Computed values

## Ta2Si (ditantalum silicide) (space group I4/mcm, tetragonal), +1.5% isotropic strain within the (001) plane
DFT-r2SCAN results
lowest optical phonon frequency at Γ (imaginary shown as negative): 113.5 cm-1